Calculated properties

At the HSE06 level, NdAlGe<sub>2</sub>O<sub>7</sub> (space group P2<sub>1</sub>/c) (remark: 4f levels left out) shows a theoretical least direct gap of 5.66 eV.
According to r2SCAN+U, Sr<sub>2</sub>AgPuO<sub>6</sub> (space group C2/m) has a theoretical least direct gap of 1.11 eV and a theoretical band gap with spin-orbit coupling of 0.96 eV.